Compound	Symmetry	Case	Theory	Remark	Result
Ga2Nb5W	P-4m2, no. 115	-	DFT-PBEsol	-	density of states N(E) averaged over approximately E_F ± 0.4 eV 1.131 states/eV per atom; excess enthalpy over a mechanical mixture of Pm-3n W3Ga and Pm-3n Nb3Ga 3.771 meV/atom
Ca2P3Pt7Zn	I-4m2, no. 119	-	MS1	-	density of states N(E) averaged over approximately E_F ± 0.4 eV 0.311 states/eV per atom
La5Ru2Zn	Fmmm, no. 69	substitutional Hf on the La site (3-fold site), 1 in 20	DFT-HSE06	-	density of states N(E) averaged over approximately E_F ± 0.4 eV 0.761 states/eV per atom
CSi8Sn	Cm, no. 8	neutral missing Si atom (site 1 of 8), 30-atom cell	GFN1-xTB (tight binding)	-	density of states N(E) averaged over approximately E_F ± 0.4 eV 0.385 states/eV per atom
ordered Sn0.25Ge0.625Si0.125	Pm, no. 6	neutral missing Sn atom (next to 2 Ge and 2 Si), 32-atom cell	DFT-HSE06	-	density of states N(E) averaged over approximately E_F ± 0.4 eV 0.186 states/eV per atom
Ni3Ti-type Pt3Ti	-	-	HSE12s	doubtful: the average over energy may be far from the value at the Fermi level itself, and can even change the other way	density of states N(E) averaged over approximately E_F ± 0.4 eV 0.246 states/eV per atom
CoPt2W	I4/mmm, no. 139	substitutional Zr on the W site, 1 in 9	DFT-r2SCAN	-	density of states N(E) averaged over approximately E_F ± 0.4 eV 0.864 states/eV per atom; spin polarization near E_F -36.61 %; net spin magnetization integrated over the cell 13.58 μB; highest spin magnetic moment among all atomic sites 1.764 μB
Cu6Ni3PtSc6	P-6, no. 174	-	DFT-r2SCAN	-	density of states N(E) averaged over approximately E_F ± 0.4 eV 0.667 states/eV per atom; excess enthalpy over a mechanical mixture of P-62m Sc3Ni2Cu3 and P-62m Sc3Pt2Cu3 4.446 meV/atom